FeCoNi (100) (I4mm), slab thickness = 6.1 Å by WC (remark: doubtful: it includes the strain energy of another functional's geometry) → surface formation energy 3.10 J/m²
bcc iron (110), slab thickness = 22.0 Å by optB88-vdW (remark: doubtful: it includes the strain energy of another functional's geometry) → surface formation energy 2.81 J/m²; vs measured: Fe (δ, Im-3m): mean surface energy 2.22 J/m² (high temperature, printed temperature unit doubtful)
TiNbC2 (11-20) (R-3m), slab thickness = 6.2 Å by DFT-PBEsol → surface formation energy 3.74 J/m²
Ru2Al3 (001) (I4/mmm), slab thickness = 7.2 Å by DFT-PBE → surface formation energy 1.35 J/m²
InScAl2O6 (P21/c), (010) surface, 5.1 Å film by r2SCAN+rVV10 → surface formation energy 1.26 J/m²
In3P2As (11-20) (P3m1), slab thickness = 4.2 Å by PBE+D3 (remark: doubtful: it includes the strain energy of another functional's geometry) → surface formation energy 0.59 J/m²
theta-Al2O3 (C2/m), (110) surface, 5.7 Å film by rigid-ion Morse (force field) → surface formation energy 2.60 J/m²; vs measured: Al2O3 (phase not stated): mean surface energy 0.905 J/m² (polycrystal)
LiFeAs (P4/nmm), (100) surface, 5.7 Å film by vdW-DF-C09 (remark: doubtful: it includes the strain energy of another functional's geometry) → surface formation energy 1.49 J/m²
RuIr (110) (P4/mmm), slab thickness = 5.7 Å by DFT-PBE → surface formation energy 3.09 J/m²
RhPt (P4/mmm), (110) surface, 9.6 Å film by DFT (LDA) (remark: doubtful: it includes the strain energy of another functional's geometry) → surface formation energy 2.74 J/m²
SrCdSnH2 (11-20) (P3m1), slab thickness = 11.9 Å by DFT (LDA) (remark: doubtful: it includes the strain energy of another functional's geometry) → surface formation energy 0.72 J/m²
ThPb (R-3m), (11-20) surface, 5.2 Å film by DFT-r2SCAN → surface formation energy 0.93 J/m²